Crystal & Symmetry & System & Functional & Result \\
\hline
Ca3MgN & Pm-3m & - & TM & electronic density of states near the Fermi level (within about 0.4 eV) 0.688 states/eV per atom \\
CrPt$_{4}$PdP & No. 123 & Ir incorporated on the Pt sublattice, 1 out of 16 & PBEsol & electronic density of states near the Fermi level (within about 0.4 eV) 0.705 states/eV per atom; electron spin polarization in an energy window around E$_{F}$ 72.40 %; net spin magnetic moment per cell 12.04 Bohr magnetons; highest spin moment of any atom 2.995 Bohr magnetons \\
Ti$_{5}$Ga$_{2}$N$_{3}$ & No. 166 & Hf incorporated on the Ti sublattice (site 1 of 3), 20% Hf substitution & HSEsol & electronic density of states near the Fermi level (within about 0.4 eV) 0.340 states/eV per atom \\
Ti2In5 & P4/mbm & Ta substituting for Ti, 1 in 8 & TM & electronic density of states near the Fermi level (within about 0.4 eV) 0.624 states/eV per atom \\